First-principles data

## ZrMo2B2 (space group P4/mbm, No. 127)
DFT-r2SCAN results
volumetric mass density: 8.15 g/cc
decomposition energy ΔEd (compound minus competing phases): 202 meV/atom
atomisation energy per atom: 6.30 eV/atom
D(EF): 0.30 per eV per atom

## CrVO4-type InPO4
r2SCAN+rVV10 results
theoretical band gap: 3.3 eV
experimental value: band gap = 4.5 eV (orthorhombic)

## Ca6HfS8 (space group Fm-3m, No. 225)
DFT-r2SCAN results
lattice contribution to the thermal conductivity along a at 300 K (Boltzmann transport, r2SCAN functional): 5.46 W/(m·K)
κL along b at 300 K (r2SCAN, phonon BTE): 5.46 W/(m·K)
lattice thermal conductivity along [001] at 300 K obtained by solving the BTE with r2SCAN force constants: 5.46 W/(m·K)
Λ50 at 300 K (phonon BTE, r2SCAN): 26.6 nm
Tr(κL)/3 of the isotopically pure material at 300 K (BTE, r2SCAN functional): 5.56 W/(m·K)
r2SCAN BTE 4ph share of heat-carrying phonon scattering at T = 300 K: 6.3 %

## As4SeS2 (space group R-3m, No. 166)
r2SCAN+rVV10 results
shear elastic modulus: 22 GPa
elastic modulus (E): 54 GPa